DFT results

Calculations on the (001) surface of Ti5Co6Ni (Immm) (5.9 Å film) with HSE yield a work function of 4.42 eV.
With vdW-DF2, we obtain for a thin film exposing the (001) face of Hf2Ta3 (roughly 9 Å in thickness, a {433} face of the cubic parent, outermost hafnium substituted with titanium) a work function of 3.29 eV.
With HSE12s, we obtain for the (110) surface of RuRhAlSi (F-43m) (6.2 Å film) a work function of 4.76 eV.
With GGA-PBEsol, we obtain for the (100) surface of MgInAl (P4/nmm) (10.8 Å film) a work function of 3.92 eV.
Calculations on the (100) Sc2Cu2In surface (P4/mbm, no. 127) (10.7 Å thin film) with r2SCAN+D3(BJ)+SOC yield a work function of 3.52 eV.
With BEEF-vdW, we obtain for the (11-20) surface of Ca4Mg3 (R-3) (14.9 Å film) a work function of 3.02 eV.
With r2SCAN+SOC, we obtain for the (110) PdAu3In surface (Cmcm, no. 63) (8.0 Å thin film) a work function of 4.76 eV.
With DFT-LDA, we obtain for the (110) surface of WIr2In (P4/mmm) (16.1 Å film) a work function of 4.62 eV.
Calculations on the (110) LuPb2 surface (I4/mmm, no. 139) (10.9 Å thin film) with r²SCAN yield a work function of 3.87 eV.
Calculations on the (101) Ta3WRu2 surface (P4/mmm, no. 123) (6.0 Å thin film) with HSE yield a work function of 4.31 eV.
With GGA-PBEsol, we obtain for the (110) Ti5Pd surface (P4/mmm, no. 123) (4.1 Å thin film) a work function of 4.03 eV.
Calculations on the (001) MgZrRh surface (Pnma, no. 62) (16.3 Å thin film) with r2SCAN-L yield a work function of 3.45 eV.